Simulation summary

When Sc8RuCu2 (1 1 0) (C2/m) (13.4 Å slab) is calculated with r2SCAN+SOC, the work function is 3.17 eV.
We ran r²SCAN on Sb substituting for Se (next to 1 Cd and 3 Hg) in Cd2HgSSe2 (P3m1) (1 in 8) and found that its lattice constant a is 4.279 Å, its lattice constant c is 10.66 Å, its mean distance from the doped site to its 4 nearest neighbours is 2.725 Å and its change in volume per atom is 1.090 %.
We ran HSE06 on a two-dimensional crystal of germanium diiodide (P63mc) (thickness of 4 layers) and found that its electron affinity is 3.56 eV.
We ran revTPSS on a neutral V(W) center in CoNiW2P4 (P-3m1) (cell size N_atoms = 32) and found that its density of states within about 0.4 eV of the Fermi level is 0.353 states/eV per atom.
When Ru2Ir2CuAl3 (R-3m) is calculated with v2-sregTM, the calculated band gap is 0.00 eV.
We ran PBEsol+SOC on the (001) surface of PuSb (Fm-3m) (15.4 Å film) and found that its density of states within about 0.2 eV of the Fermi level is 3.630 states/eV per atom, its largest spin moment on one atom is 4.699 μB and its largest orbital moment on one atom, in size is 3.034 μB.
We ran PET-OMat-S (machine-learned potential) on a W(Ti) center in TiNbSi (P31m) (1 of 9 replaced) and found that its substitution energy is 0.92 eV.
When Sc4RhAu2Ag (R-3m) is calculated with GGA-PBEsol, the elastic constant C33 is 183.8 GPa, the elastic constant C44 is 22.70 GPa, the Poisson's ratio (Hill average) is 0.377, the longitudinal speed of sound in a polycrystal is 4.232 km/s, the transverse speed of sound in a polycrystal is 1.884 km/s and the elastic Debye temperature is 240.1 K.
We ran GGA-PBEsol on a neutral V(Cs) center in cesium hydride (P-6m2) (36-site supercell, μ_Cs at the Cs-rich limit) and found that its formation energy is 2.48 eV.
We ran r²SCAN on a S(Br) center (2-fold site) in Rb2NaScBr6 (I4/m) (1 of 30 replaced) and found that its substitution energy is 2.81 eV.
When a neutral B(i) center in Y3Au2Al (P4/mmm) (cell size N_atoms = 24) is calculated with GGA-PBEsol, the density of states within about 0.4 eV of the Fermi level is 0.586 states/eV per atom.
When Li6Nb2PO6 (P1) (small pair separation) is calculated with GGA-PBEsol (remark: doubtful: the reference from which the result counts may be unsound), the interaction energy of the pair (negative for attraction) is -0.293 eV.
We ran GGA-PBEsol on In3Ga2P2As3 (0 1 0) (Cm) (4.1 Å slab) and found that its surface energy is 0.52 J/m2.
When In3Te (R-3m) is calculated with HSE06 (remark: doubtful: it includes the strain energy of another functional's geometry), the formation energy is -0.13 eV/atom.
When Sc6PtS2 (P-62m) is calculated with LDA, the volume is 17.8 Å³/atom.
We ran WC on KTl2AgH4 (Imm2) (remark: doubtful: the cell and its end members may not have kept one structure) and found that its energy of mixing from Tl3AgH4 and K3AgH4 in the Imm2 structure is -9.303 meV/atom.
We ran r²SCAN on Ti substituting for Y (site 1 of 2) in Y6GaTe5 (C2/m) (1 in 18) (remark: doubtful) and found that its substitution energy is 1.95 eV.
When Y6CoBr10 (P-1) is calculated with optB88-vdW, the magnetic moment is 0.05 μB/atom.
We ran r2SCAN+D3(BJ) on a two-dimensional crystal of germanium carbide (P2/m) (1-layer-thick film) and found that its work function is 4.39 eV.
When V4CrMn3 (1 1 0) (P4/mmm) (10.1 Å slab) is calculated with HSE06, the calculated band gap is 0.00 eV.
When HgZn2S2Se (11-20) (P3m1) (7.9 Å slab) is calculated with HISS+SOC, the ionization potential is 6.72 eV.
We ran r²SCAN on Nb2O2F3 (0 0 1) (C2/c) (10.7 Å slab) and found that its electron affinity is 3.71 eV.
When a neutral V(P) center in Rb2AsP2 (Fmmm) (cell size N_atoms = 30) is calculated with r²SCAN, the net spin moment of the cell is 1 μB and the largest spin moment on one atom is 0.158 μB.
We ran GGA-PBEsol on a neutral V(Ta) center in Ti3Ta2Ge3 (P63/mcm) (32-site supercell, all Δμ = 0 relative to the elemental phases) and found that its formation energy is 1.51 eV.